According to r²SCAN+rVV10, the (001) surface of PdSi in Pmmn (20.0 Å film) has a work function φ of 4.11 eV. According to PBEsol, the (11-20) surface plane of TiNiSi₄ in R-3m (d_slab = 3.6 Å) has a work function φ of 4.33 eV. According to PBEsol, Ge-site Zr (Zr_Ge) in a sheet of GeSe₂ (sublattice concentration 1/12) has a work function φ of 5.75 eV. At the PBE level, the (10-10) surface plane of Pd₃CuSn₄ in P-3m1 (d_slab = 7.1 Å) shows a work function φ of 4.11 eV.